Calculated properties

At the rev-vdW-DF2 level, aluminum chloride in R-3 shows a C33 of 29.04 GPa, a C44 of 5.64 GPa and a ν_VRH of 0.255.
At the DFT-r2SCAN level, MgLa3O in Pm-3m (+2% uniaxial strain along [001], other dimensions held) shows an average nearest-neighbour interatomic distance of 2.784 Å, a minimum first-shell distance around Mg of 3.622 Å and a largest Mg–ligand distance in the first coordination shell of 3.659 Å.
At the MS2 level, Zr3Ru in Pm-3n shows a mean atomic volume of 20 Å3/atom.
According to PET-MAD-S 1.6 (machine-learned potential), Cd2Si2Sb3P in C2 has a mean atomic volume of 28 Å3/atom.
At the EAM (force field) level, TaWCo3Ni3 in Amm2 shows an arithmetic mean of the Voigt and Reuss shear moduli of 41.10 GPa, a Hill Young's modulus EH of 113.7 GPa, a ν_VRH of 0.384, an isotropic aggregate VP of 4.212 km/s, an aggregate shear-wave velocity VS of 1.831 km/s and a Debye temperature ΘD from the average sound velocity of 267.8 K.
According to DFT-r2SCAN, Zr2Ru3CoSi2Ge in Amm2 has an enthalpy of formation of -0.6 eV/atom.
At the r2SCAN+D3(BJ) level, C6H12N2PdS4 in P-1 (-1% biaxial strain in the (100) plane) shows a calculated direct band gap of 2.476 eV.
At the DFT-HSE06 level, Rh4NiAl5 in P4/mmm shows a calculated electronic band gap of 0.0 eV.
According to mTASK, Si2CSn in Ama2 has a near-Fermi-level density of states (DOS, window half-width ≈ 0.2 eV) of 0.269 states/eV per atom.
At the DFT-HSE06 level, NbHf2Se2Te4 in P3m1 (on the lattice of NbMo2Se2Te4) shows a near-Fermi-level density of states (DOS, window half-width ≈ 0.2 eV) of 0.598 states/eV per atom.
According to HSE06+D3, orthorhombic mercuric oxide has a largest Hg–ligand distance in the first coordination shell of 2.032 Å.
At the DFT-PBEsol level, In2Al4PSb5 in Cm (-1.2% biaxial strain in the (001) plane) shows a mean atomic volume of 29 Å3/atom.